Computed values

Q: What does PW91 give for ScZnAlO4 (R3m) (-2% (0001) biaxial strain)?
A: The ΔE vs. the undeformed cell is 8.763 meV per atom and the half-trace of the in-plane stress tensor (compression negative) is -6.456 GPa.

Task: estimate the DFT (PBEsol) result for ZrSi3O8 (P-4m2) (-1.5% biaxial strain in the (001) plane).
Answer: ΔE vs. the undeformed cell 2.883 meV per atom and half-trace of the in-plane stress tensor (compression negative) -1.474 GPa

Task: estimate the SevenNet-l3i5 (machine-learned potential) result for a sheet of VOCl (+1.2% biaxial strain in its plane).
Answer: ΔE vs. the undeformed cell 2.424 meV per atom and average in-plane stress (tensile positive) 1.476 N/m

Task: estimate the DFT (r2SCAN) result for GaAlBAs3 (P3m1) (+1.6% (0001) biaxial strain).
Answer: ΔE vs. the undeformed cell 5.640 meV per atom and half-trace of the in-plane stress tensor (compression negative) 2.765 GPa